r2SCAN gives interstitial He at the Lomer edge dislocation in Ge in Fd-3m (Burgers vector 1/2⟨110⟩, line along ⟨110⟩, glide plane (001), core structure: 5/7 ring, one defect per 16.1 Å of line) (remark: the crystal between the cell's cores is strongly sheared) a shortest interatomic distance to He at the core in charge state 0 of 2.90 angstrom, a Löwdin charge on He at the dislocation core in charge state 0 of 0.03 e, a distance of the lowest-energy site from the dislocation core centre, charge state 0 of 0.0 angstrom and an excess Voronoi cell volume in the defect-free core at its preferred segregation site (charge state 0) of 5.8 %.